DFT results

As_Al near the Al2O3/cation-terminated In0.5Ga0.5As(001) interface, 2.1 Å into the amorphous Al2O3 from interface 1, the upper cation-terminated (001) face of In0.5Ga0.5As against Al2O3, at a site bonded to 6 O / TASK (remark: one site in one model; a metastable level in HSE06; the same calculation in HSE06 missed its lab check) / +2/+1 trap level above the In0.5Ga0.5As valence band edge 0.68 eV